First-principles data

TASK run on oxygen-vacancy–fluorine complex near the interface of an amorphous La₂O₃ film on amorphous SiO₂, 1.8 Å from interface 1 on the amorphous La₂O₃ side (remark: one site in one model; the glass itself may hold the carrier; includes a wider rearrangement of the stack; the same calculation in HSE06 missed its lab check) finished: transition level above valence band of amorphous La2O3 (+1/-1) = 3.98 eV
TASK run on oxygen vacancy near the a-La₂O₃/a-HfO₂ interface, mixed Hf/La coordination (1 Hf, 3 La), 1.2 Å inside a-La₂O₃ from interface 1 (remark: one site in one model; includes a wider rearrangement of the stack; not converged with the cell's size; a lower structure may be missing; the same calculation in HSE06 missed its lab check) finished: transition level above valence band of amorphous La2O3 (+2/+1) = 2.59 eV